Simulation summary

r2SCAN run on FrPuF6 (francium plutonium fluoride) [No. 148] finished: valence-band separation E_v1 − E_v2 within the VBM spin channel = 0.00 eV, energy offset to the valence-band maximum of the other spin channel = 1.34 eV
r²SCAN shifted to the HSE06 gap run on B8La2O15 [No. 13] finished: zero-frequency electronic refractive index = 1.76, optical dielectric constant = 3.11, refractive index at 589 nm = 1.78, long-wavelength birefringence = 0.009, birefringence Δn at 589 nm = 0.009, Abbe number = 86
r²SCAN+U run on Fe2Mo3O12 (iron molybdenum oxide) [No. 2] finished: Pugh's ratio B/G = 1.90, longitudinal sound velocity = 4.70 km/s, transverse wave speed c_T = 2.61 km/s, average acoustic velocity = 2.91 km/s, Debye temperature T_D = 353 K, minimum lattice thermal conductivity κ_min = 0.92 W/(m K); vs lab value: Fe2Mo3O12 (P21/c): Debye temperature 250 K (Mossbauer)
r2SCAN run on PdSnAs2 (palladium tin arsenide) [No. 12] finished: first-neighbor distance r(As–As) = 2.46 Å, nearest-neighbour Pd–As distance = 2.49 Å, nearest-neighbour Pd–Sn distance = 2.77 Å
r2SCAN run on Hf-Ni-Pt compound Hf2Ni3Pt3 [No. 47] finished: nearest-neighbour Hf–Ni distance = 2.69 Å, nearest-neighbour Ni–Pt distance = 2.70 Å, first-neighbor distance r(Pt–Pt) = 2.74 Å
r2SCAN run on 211 MAX phase AlCTa2 finished: interband ε_2 averaged over 800–2500 nm = 20
r²SCAN+rVV10 run on C4H8AgNO3S2 [No. 14] finished: single-crystal elastic constant C44 = 8.7 GPa, single-crystal elastic constant C55 = 5.5 GPa, single-crystal elastic constant C66 = 1.9 GPa, single-crystal elastic constant C15 = -1.4 GPa, single-crystal elastic constant C25 = 0.0 GPa, single-crystal elastic constant C35 = -1.1 GPa
r2SCAN run on ordered Hf1.5Zr0.5Rh [No. 123] finished: abs. cross section per particle volume (small sphere in water, 400–700 nm) = 19 μm²/μm³, abs. cross section per particle volume (small sphere in water, 700–1350 nm) = 4.2 μm²/μm³
r²SCAN+rVV10 run on Br2PoPt [No. 11] finished: average Pt Bader charge = -0.24 e, average Po Bader charge = 1.02 e, average Br Bader charge = -0.39 e
r2SCAN run on Nb2AuC (niobium gold carbide) [No. 160] finished: CIELAB lightness L* = 76, a* value = 2, colour coordinate b* = 2, metric chroma C*_ab = 3
r²SCAN+rVV10 shifted to the HSE06 gap run on BaCuAs (barium copper arsenide) [No. 187] finished: calculated absorption threshold measured from the band-gap energy = 0.88 eV, direct absorption onset at α = 10 μm⁻¹ = 2.08 eV, α_direct at λ = 589 nm = 11 per μm, ideal solar cell efficiency η (thickness L = 0.5 μm, direct absorption) = 9.3 %
r2SCAN run on CaAgO2 (calcium silver oxide) [No. 67] finished: ε_2 at 0.5 eV excluding the intraband (Drude) term = 20, ε_2 at 0.75 eV excluding the intraband (Drude) term = 4.8, ε_2 at 1 eV excluding the intraband (Drude) term = 2.8, ε_2 at 1.25 eV excluding the intraband (Drude) term = 2.1, ε_2 at 1.5 eV excluding the intraband (Drude) term = 3.6, ε_2 at 2 eV excluding the intraband (Drude) term = 6.1
r²SCAN shifted to the HSE06 gap run on Y2ReO5 (yttrium rhenium oxide) [No. 87] finished: calculated absorption threshold measured from the band-gap energy = 0.08 eV, direct absorption onset at α = 10 μm⁻¹ = 3.76 eV, α_direct at λ = 589 nm = 1.1 per μm, ideal solar cell efficiency η (thickness L = 0.5 μm, direct absorption) = 17.3 %
r²SCAN shifted to the HSE06 gap run on Mg2O7S2 [No. 2] finished: zero-frequency electronic refractive index = 1.60, optical dielectric constant = 2.55, refractive index at 589 nm = 1.61, long-wavelength birefringence = 0.088, birefringence Δn at 589 nm = 0.092, Abbe number = 65
r²SCAN+rVV10 run on Rb3Cd2Cl4F3 [Imm2] finished: calculated lowest direct bandgap = 4.22 eV
r2SCAN run on Hf5TaN6 (hafnium tantalum nitride) [No. 12] finished: single-crystal elastic constant C44 = 208 GPa, single-crystal elastic constant C55 = 202 GPa, single-crystal elastic constant C66 = 151 GPa, single-crystal elastic constant C15 = -69.3 GPa, single-crystal elastic constant C25 = 57.3 GPa, single-crystal elastic constant C35 = 0.7 GPa